First-principles data

We ran DFT (PBEsol) on the (010) surface of Fe5Zn in Cmmm (5.9 Å film) and found that its magnetic moment is 2.07 μ_B/atom.
When a neutral Co monovacancy in strontium cobalt silicide (SrCoSi) in P4/nmm (24-atom supercell, referenced to the pure elements) is calculated with DFT (PBEsol), the formation energy is 1.54 eV.
We ran HSE06 hybrid DFT on the intermetallic TaMoNiAl(110) surface in F-43m (8.7 Å thick layer) and found that its calculated Eg is 0.00 eV.
When In incorporated on the Mg sublattice (site 2 of 2) in magnesium zinc oxide (Mg3ZnO4) in C2/c (site fraction 1/12) is calculated with DFT (PBEsol), the substitution energy E_sub is 4.97 eV.
We ran r2SCAN meta-GGA on intermetallic MgTiZn in P4/nmm and found that its average DOS within approximately ±0.2 eV of the Fermi level is 0.595 states/eV per atom.
We ran HSE06 hybrid DFT on intermetallic NiAuSn4 in P4/mmm and found that its average DOS within approximately ±0.2 eV of the Fermi level is 0.343 states/eV per atom.
When a neutral Pt monovacancy in intermetallic Hf6PtSn in Pm-3 (periodic cell with 32 atoms) is calculated with r2SCAN+SOC, the average DOS within approximately ±0.4 eV of the Fermi level is 0.903 states/eV per atom.
We ran DFT-LDA on intermetallic U2Ir2In in P4/mbm and found that its calculated Eg is 0.00 eV.
When Ir incorporated on the Ta sublattice in Ta2Si (ditantalum silicide) in I4/mcm (site fraction 1/16) is calculated with rMS-RPBEl, the average DOS within approximately ±0.4 eV of the Fermi level is 0.566 states/eV per atom.
We ran r2SCAN meta-GGA on a (100) thin film of TaSiP (thickness ≈ 8 Å, indices referred to the ordered cell, Nb substituted for the outermost Ta) and found that its vacuum work function is 4.60 eV.
When intermetallic WRuNi2 in P4/mmm is calculated with MS-B86bl, the average DOS within approximately ±0.4 eV of the Fermi level is 0.741 states/eV per atom.
We ran SOGGA on a neutral Ba monovacancy in barium zinc chloride (BaZnCl4) in Pbcn (24-atom supercell, referenced to the pure elements) (remark: doubtful: it includes the strain energy of another functional's geometry) and found that its formation energy is 10.10 eV.
We ran r2SCAN meta-GGA on intermetallic Ru2Cu3Al10 in P-1 and found that its lattice parameter a is 4.073 Å, its b-axis lattice constant is 6.970 Å and its cell parameter along the c axis is 9.130 Å.
We ran HSE06 hybrid DFT on Hg incorporated on the Ag sublattice in francium silver fluoride (Fr2AgF6) in Fm-3m (site fraction 1/4) (remark: doubtful: a missing or small moment may come from starting with too little spin, or none) and found that its average DOS within approximately ±0.4 eV of the Fermi level is 0.447 states/eV per atom.
We ran DFT (PBEsol) on neutral interstitial O in stishovite (silicon dioxide) (24-atom cell, O-rich growth conditions) and found that its formation energy is 5.29 eV.
When Te incorporated on the Bi sublattice in intermetallic Rb2KAu3Bi2 in R-3m (site fraction 1/8) is calculated with AM05 (remark: doubtful: it includes the strain energy of another functional's geometry), the substitution energy E_sub is -0.55 eV.
We ran HSE06 hybrid DFT on Si incorporated on the In sublattice in intermetallic HfPdAgIn in F-43m (site fraction 1/8) and found that its substitution energy E_sub is 0.53 eV.
We ran PET-MAD-S 1.6 (machine-learned potential) on magnesium iridium phosphide (MgIrP) in P21/c and found that its modulus of rigidity (Hill average) is 67.02 GPa, its VRH-averaged elastic modulus E is 168.8 GPa, its Poisson's ratio from the Hill-averaged bulk and shear moduli is 0.259, its longitudinal acoustic velocity (polycrystalline average) is 4.800 km/s, its transverse sound velocity vt of the polycrystalline aggregate is 2.737 km/s and its elastic-constant Debye temperature TD is 364.7 K.
When nickel germanide (Ni3Ge2) in R-3m is calculated with SG4, the average DOS within approximately ±0.2 eV of the Fermi level is 0.585 states/eV per atom.
We ran PET-OMat-S (machine-learned potential) on Mo2TiSi5Ge in C2 and found that its transverse sound velocity vt of the polycrystalline aggregate is 4.646 km/s and its elastic-constant Debye temperature TD is 634.5 K.
When the intermetallic Rh3Ga2Al2(0001) surface in R-3m (13.5 Å thick layer) is calculated with HSE06 hybrid DFT, the average DOS within approximately ±0.2 eV of the Fermi level is 0.415 states/eV per atom.
When the intermetallic Rh5Cu(010) surface in C2/m (5.6 Å thick layer) is calculated with HISS (remark: doubtful: it includes the strain energy of another functional's geometry), the surface formation energy is 2.42 J m⁻².
When Ni substituting for Al (next to 10 Al) in LaMnAl11 in P-1 (1 in 22) is calculated with DFT-LDA, the average DOS within approximately ±0.4 eV of the Fermi level is 0.447 states/eV per atom.
When Si substituting for Al (next to 9 Al and 3 Mo) in MoAl5 in R-3c (1 in 40) is calculated with DFT (PBEsol), the average DOS within approximately ±0.4 eV of the Fermi level is 0.286 states/eV per atom.
We ran DFT (PBEsol) on Au substituting for Ni in LaNiCuGa in R3m (1 in 8) and found that its average DOS within approximately ±0.4 eV of the Fermi level is 0.703 states/eV per atom.
When a neutral P-on-Ru antisite in TaRuP in Pnma (24-atom cell) is calculated with r2SCAN meta-GGA, the mean radial displacement of the defect's first coordination shell (positive outward) is 0.185 Å and the maximum host-atom displacement is 0.265 Å.
We ran DFT (PBEsol) on barium strontium oxide (Ba3SrO3) in R3m and found that its modulus of rigidity (Hill average) is 11.14 GPa, its VRH-averaged elastic modulus E is 30.34 GPa, its maximum zone-centre vibrational frequency of the computational cell is 346.1 cm⁻¹, its alloy formation enthalpy from the P-43m parent compounds Ba4O3 and Sr4O3 is 6.192 meV atom⁻¹, its Poisson's ratio from the Hill-averaged bulk and shear moduli is 0.362 and its longitudinal acoustic velocity (polycrystalline average) is 3.411 km/s.
When ZnCaAsCl in R-3m is calculated with DFT-LDA, the lowest zone-center optical phonon frequency (negative if imaginary) is 47.80 cm⁻¹.
We ran HSE06 hybrid DFT on europium iron silicide (EuFe2Si2) in I4/mmm and found that its calculated Eg is 0.00 eV.
When a neutral La monovacancy in La4Ba2As3N2 in I4/mmm (periodic cell with 33 atoms) is calculated with r2SCAN meta-GGA, the average DOS within approximately ±0.4 eV of the Fermi level is 0.037 states/eV per atom.
When Hf incorporated on the Ca sublattice in intermetallic CaLaIr in Pnma (site fraction 1/8) is calculated with OFR2 (remark: doubtful: it includes the strain energy of another functional's geometry), the substitution energy E_sub is 0.49 eV.
We ran PET-OMat-S (machine-learned potential) on a neutral Mg monovacancy (13-fold site) in intermetallic Mg2Ga in P31m (54-atom cell, Ga-rich growth conditions) and found that its formation energy is 0.60 eV.